Simulation summary

[ωB97M-V/SMD//B3LYP-D4] third transition state (TS3) in the mechanism by which H₃PO₄ breaks the Ta–O bond of TaO(OH)₂-OTaO(OH)₂ (a cluster representing Ta₂O₅) in water, 2 further explicit waters, etchant at 1 mol/L, a path on which the metal first binds the new group; at this point: Ta-O breaks: Ta(central)–O(leaving) Wiberg index = 0.05, IAO net charge q(Ta) of the central atom = 1.94 e, IAO atomic charge on the departing O atom = -0.74 e